According to PBEsol ΔSCF on r2SCAN+rVV10 geometries, an O atom (in C4H12HfO4; bonded to C and Hf, and to Si of the surface) of reacted Hf(OMe)4 (turned into C4H12FHfO4 (with F from the slab, on Si)) on β-Si3N4(0001) with 6.0 F and 6.0 NH per nm² (adsorbate coverage of 0.67 per nm²) (remark: not checked against measurements; other products may be lower) has an O 1s core-electron binding energy shift (ΔCEBE) relative to O bonded to both C and Hf in gas-phase tetramethoxyhafnium of 1.25 eV.

According to rev-vdW-DF2//r2SCAN+rVV10, amorphous SiO₂ bearing 4.1 Si-CH₃ per nm², with adsorbed SiCl₄ (non-dissociative adsorption, θ = 0.69 nm⁻²) (remark: not checked against measurements; one small patch, and a learned potential made the glass; at best metastable, as a reacted form is lower in r2SCAN+rVV10) has an adsorbate binding energy Eb (more negative = stronger binding) of -0.38 eV.

According to r²SCAN, Al₃Sc in Pm3̄m, No. 221 (L12 structure, in shear on (111) along [1-10], other stresses relaxed) (remark: this method missed its lab check) has a τ_ideal (true shear stress, first peak) of 8.37 GPa and a theoretical shear strength normalised by the shear modulus of 0.099.

At the HSE level, substitutional N at the O site in low-density amorphous InGaZnO₄ (ρ = 4.75 g/cm³) (O site originally coordinated by Zn (2.06 Å) and two In (2.07, 2.09 Å), EF at the CBM, referenced to ½N₂ and ½O₂) (remark: a learned potential made the glass; not checked against measurements, and a related check on crystals missed; one site in one model) shows a defect formation energy E^f[X^q] for q = +1 of 5.25 eV and a defect formation energy E^f[X^q] for q = -1 of 3.53 eV.

According to PBE0-D3(BJ) on r2SCAN+rVV10 geometries, the reaction P=O + NH3 → P(NH2)-OH of one molecule with one P=O bond in amorphous phosphosilicate with a 1:8 phosphorus-to-silicon atom ratio (represented by Si₃₂P₄O₇₄) (for the bond with the lowest-lying transition state identified) (remark: barely checked against measurements; the glass is a bond-switching model; probably about 0.2 eV too low, to judge by coupled cluster on molecules; includes the molecule's move from another atom, where it may react more easily) has an Ea (from the molecule's lowest state next to the bond) of 1.65 eV.

At the r2SCAN + Landauer transport level, Zn at the (10-11)[1-210] symmetric tilt grain boundary in hcp Ru (substituting for Ru, 2.53 solute atoms per nm²) (remark: this method missed its lab check on pure metals' clean boundaries; may not be converged) shows a ΔγGB (specific resistance change from the clean GB) of 0.262 fΩ m², a RA of 0.547 fΩ m², an average electron reflection coefficient of 47.0 % and a Landauer conductance per unit area of 0.8601 ×10¹⁵ S/m².

According to HSE06 on r2SCAN geometries, an O atom (neighbours Ga at 1.86 Å (which has 4 O), Ga at 1.93 Å (3 O), Ga at 1.96 Å (6 O); 3.17 Å from the defect) at interstitial H (charge 0; as a hydroxyl; nearest metals Ga at 2.4 Å, Ga at 2.6 Å, Ga at 2.6 Å, Ga at 3.2 Å and Ga at 3.2 Å) in amorphous Ga₂O₃ (remark: a learned potential made the glass; this form is never the stable one in HSE06) has a Ns↑ − Ns↓ in the atom's PAW sphere of 0.014 electrons and a p-electron spin moment of the atom within its PAW sphere of 0.053 electrons.

At the rev-vdW-DF2 level, the reaction WHCp2* → WCp2* + H* on W(110) (remark: this method puts whole depositions too far uphill) shows an energy change of the surface reaction, each species adsorbed on its own of -0.19 eV.

At the r2SCAN+rVV10 level, a surface O atom (bonded to 3 Hf; 1.2 Å below the surface's top heavy atom; one of 3 alike) of hydroxylated (1̄11) surface of monoclinic HfO₂ with 2.3 terminal and 2.3 bridging OH groups per nm² shows a distance from O to its nearest bonded Hf neighbour of 2.08 Å and a maximum bond distance r_max(O–Hf) of 2.23 Å.

According to ωB97M-V/SMD//B3LYP-D4, aqueous-phase silicon–nitrogen bond scission by HF₂⁻ in silicon oxynitride modeled as the Si(OSiH₃)₂(NH₂)-NHSiH₃ cluster (3 additional explicit water molecules, 1 M etchant, associative mechanism) (remark: this method missed its lab check) has a Gibbs energy change ΔG for forming the prereaction complex from the separated reactants at 25 °C of 34.7 kJ mol⁻¹, a ΔG‡(TS1) vs. separated reactants (Si–F formation, 25 °C) of 40.1 kJ mol⁻¹, a free-energy difference at 25 °C (first intermediate, an adduct, minus separated reactants) of -25.8 kJ mol⁻¹, a free energy of the second transition state (formation of the Si–F bond) relative to the isolated reactants at 25 °C of 7.6 kJ mol⁻¹, a Gibbs free energy change from the separated reactants to the second intermediate, an adduct, at 25 °C of -29.9 kJ mol⁻¹ and a G(TS3, H transfer) − G(isolated reactants) at 25 °C of 3.2 kJ mol⁻¹.

At the LAK on r2SCAN geometries level, Si₃Ge:B (P-4m2, [B] = 3.8×10²⁰ cm⁻³, 3.12% of Ge sites) (non-SOC calculation, ordered alloy host at its undoped r2SCAN lattice constants, periodic neutral impurity array) (remark: not checked against measurements) shows a hole–dopant scattering potential (rms matrix element × cell volume) for states 0.49 Å⁻¹ apart and 0.25 eV from the band edge of 16 eV Å³.

At the r²SCAN level, an O atom (bonded to 3 Ga; 2.44 Å from the defect) at an O vacancy holding one H (charge +1; as H on metal; the missing O was bonded to 3 Ga; nearest metals Ga at 2.0 Å, Ga at 2.2 Å, Ga at 2.7 Å, Ga at 3.0 Å and Ga at 3.3 Å) in amorphous InGaO_x (In/Ga = 1/5) (remark: such values missed their lab check; a learned potential made the glass; includes a lasting rearrangement of the glass) shows a C_Q(¹⁷O) of 5.37 MHz and a quadrupole asymmetry parameter η of 0.55.